First-principles data

r2SCAN predicts that YPd5Ga2 in I4/mmm, #139 has a formation energy of -0.8 eV per atom.

r²SCAN+U predicts that Na2LiCoF6 in I4/m, #87 has a formation energy of -2.7 eV per atom.